Simulation summary

[PBE0-D3(BJ)//ωB97X-D3(BJ)] loss of SiH3 from Bi(SiH3)3 to give Bi(SiH3)2 in the gas phase (remark: not checked against measurements): dissociation energy at 0 K = 2.29 eV
[RPBE + dilute-defect thermodynamics] Ru2Al3 (space group I4/mmm), Al monovacancy, crystallographic site with 2 equivalent positions per conventional cell, site point group 4/mmm (D_4h) (remark: the same calculation in r2SCAN missed its lab check on diffusion in compounds; uses lower magnetic states in which it wasn't relaxed): effective formation energy at 300 °C in the stoichiometric crystal = 3.28 eV, Arrhenius formation energy at 300 °C in Al-rich material (0.2 at.% excess Al) = 3.99 eV, Arrhenius formation energy at 300 °C in Ru-rich material (0.2 at.% excess Ru) = 2.56 eV
[transition-state theory on r2SCAN+rVV10] a-HfO2 slab with 6.7 surface OH per nm², reaction [C5HF6O2]* + HfCp(NMe2)3 → NMe2* + [C5HF6O2]Hf(C5H5)(NMe2)2* (HfCp(NMe2)3 = (cyclopentadienyl)tris(dimethylamido)hafnium) at a full inhibitor layer of hexafluoroacetylacetone (enol) (bound by Hhfac + OH* → C5HO2F6* + H2O; 2.5 per nm²), surface cell area 1.19 nm², p = 10 Pa (remark: not checked against measurements; from a constrained structure, not a true saddle; one patch of a glass that a learned potential made; the final products' energy is unknown; with estimated vibrations): log₁₀ of the net reaction rate per surface site (s⁻¹) at 150 °C, side reactions ignored = -46.5, log₁₀ of the net reaction rate per surface site (s⁻¹) at 250 °C, side reactions ignored = -39.0, log₁₀ of the net reaction rate per surface site (s⁻¹) at 350 °C, side reactions ignored = -33.9
[r2SCAN+rVV10] clean Ru(0001), reaction Ru(C6H6)(chd) → C12H13Ru* + H* (by C-H scission; Ru(C6H6)(chd) = (benzene)(1,3-cyclohexadiene)ruthenium) at a full inhibitor layer of (dimethylamino)trimethylsilane (bound by SiMe3(NMe2) → SiC5H14N* + ½ H2; 1.9 per nm²), less one molecule per cell,, in-plane cell area 1.57 nm²: d_TS(C–H), reacting atoms = 1.42 Å, d_TS(H–Ru), reacting atoms = 1.73 Å, d_TS(C–Ru), reacting atoms = 2.14 Å